rubidium lithium mercury fluoride (Rb$_3$Li$_2$HgF$_8$) [P-3m1] / DFT-r2SCAN / mean spins with what they induce (Hg): 0.68 μB
KGd(SO$_4$)$_2$ [P-1] / DFT-r2SCAN / mean spins with what they induce (Gd): 7 μB
TiCo2Zn [P4/mmm] / DFT-r2SCAN / mean spins with what they induce (Co): 0.69 μB
VTeS [C2/m] / DFT-r2SCAN / mean spins with what they induce (V): 1.37 μB
Fe2Ta2O7 [C2/m] / r2SCAN+U / mean spins with what they induce (Fe): 4 μB
T′-Sm2CuO4 [I4/mmm] / DFT-r2SCAN / mean spins with what they induce (Cu): 0.59 μB
strontium iridium fluoride (SrIrF$_6$) [C2/m] / DFT-r2SCAN / mean spins with what they induce (Ir): 1 μB
SrSc(BO$_3$)$_2$ [R-3] / DFT-r2SCAN / mean spins with what they induce (O): 0.17 μB
Li5WBr8 [#65] / r2SCAN+U / mean spins with what they induce (W): 3 μB
Rb$_3$Cr(OH)$_6$ [R-3c] / r2SCAN+U / mean spins with what they induce (Cr): 3 μB
Mn(AsF6)2 [I-42d] / r2SCAN+U / mean spins with what they induce (Mn): 5 μB
CaMn(PO$_4$)$_2$ [C2/m] / r2SCAN+U / mean spins with what they induce (Mn): 3 μB
potassium tetraperoxochromate(V) [I-42m] / DFT-r2SCAN / mean spins with what they induce (Cr): 1 μB
lithium cobalt chloride (LiCoCl$_3$) [P2$_1$/m] / r2SCAN+U+rVV10 / mean spins with what they induce (Co): 3 μB
europium magnesium ruthenium hydride (EuMgRuH$_6$) [F-43m] / r2SCAN+U / mean spins with what they induce (Eu): 7 μB
silver copper chloride (Ag$_5$CuCl$_8$) [I-4] / DFT-r2SCAN / mean spins with what they induce (Cu): 1.47 μB
cobalt gallium fluoride (CoGaF$_5$) [C2/c] / r2SCAN+U / mean spins with what they induce (Co): 3 μB
actinium nickel aluminum oxide (Ac$_3$NiAl$_2$O$_9$) [P-3m1] / DFT-r2SCAN / mean spins with what they induce (Ni): 1 μB
nickel gallium chloride (NiGa$_2$Cl$_8$) [C2/c] / r2SCAN+U+rVV10 / mean spins with what they induce (Ni): 2 μB
Cs2RhCl2F4 [#139] / DFT-r2SCAN / mean spins with what they induce (Rh): 1 μB
intermetallic Hf$_3$Fe$_2$Zn$_3$ [P-62m] / DFT-r2SCAN / mean spins with what they induce (Fe): 1.61 μB
nickel vanadium selenide (NiVSe$_2$) [P2$_1$/c] / r2SCAN+rVV10 / mean spins with what they induce (V): 1 μB
LaCuO3 [P4/mbm] / DFT-r2SCAN (remark: With all its spins parallel, the crystal lies 68 meV per spin above this order in r2SCAN, which is far less than in the model. So its spins don't follow the model, and none of these values can be relied on) / mean spins with what they induce (Cu): 0.93 μB
Zr2MnRu [Fm-3m] / DFT-r2SCAN / mean spins with what they induce (Mn): 2.27 μB